{"compound": "C1 N2 Nb4", "space_group": "I-4m2, #119", "system": "(100)-oriented surface, 8.8 Å film", "method": "r2SCAN+SOC", "DOS near EF (about ±0.2 eV) [states/eV per atom]": 0.493}
{"compound": "ZnTe", "space_group": "F-43m", "system": "Al substituting for Zn, 1 in 16", "method": "DFT-PBE", "lattice parameter a [Å]": 6.192, "average of the 4 shortest interatomic distances from the doping site [Å]": 2.686, "relative change in mean atomic volume [%]": 1.455}
{"compound": "Al1 B1 N1 Sb1", "space_group": "R3m, #160", "method": "DFT-PBE", "DOS near EF (about ±0.4 eV) [states/eV per atom]": 0.138}
{"compound": "D019 MoCo3", "system": "(10-10)-oriented surface, 13.3 Å film", "method": "DFT-PBE", "DOS near EF (about ±0.2 eV) [states/eV per atom]": 0.827, "spin polarization P close to the Fermi level [%]": -28.18, "largest single-site spin moment (m_max) [μ_B]": 1.424}